Calculated properties

Cr2Co (I4/mmm, No. 139); MACE-MPA-0 (machine-learned potential); G_Hill 51.20 GPa; Hill-averaged Young's modulus 140.5 GPa; single-crystal elastic constant C11 317.0 GPa; single-crystal elastic constant C12 90.10 GPa; single-crystal elastic constant C13 133.1 GPa; single-crystal elastic constant C33 301.2 GPa
ZrTa4Nb3N8 (P3m1, No. 156); DFT-PBEsol; G_Hill 206.7 GPa; Hill-averaged Young's modulus 515.9 GPa; single-crystal elastic constant C11 620.0 GPa; single-crystal elastic constant C12 226.9 GPa; single-crystal elastic constant C13 179.2 GPa; single-crystal elastic constant C33 655.7 GPa
ScZnSn (Pnma, No. 62); PET-MAD-S 1.6 (machine-learned potential); G_Hill 35.32 GPa; Hill-averaged Young's modulus 91.27 GPa; isotropic Poisson ratio (VRH) 0.292; polycrystalline longitudinal sound velocity 4.362 km/s; transverse sound velocity vt of the polycrystalline aggregate 2.364 km/s; Debye temperature from elastic constants 289.1 K
Ti4Ga2Sn3Ge3 (Cm, No. 8); MACE-MPA-0 (machine-learned potential); G_Hill 66.13 GPa; Hill-averaged Young's modulus 165.0 GPa; highest zone-center phonon frequency of the computed cell 261.8 cm⁻¹; ΔH_mix relative to Ti2GaGe3 (Amm2) and Ti2GaSn3 (Amm2) 32.70 meV/atom; isotropic Poisson ratio (VRH) 0.248; polycrystalline longitudinal sound velocity 5.288 km/s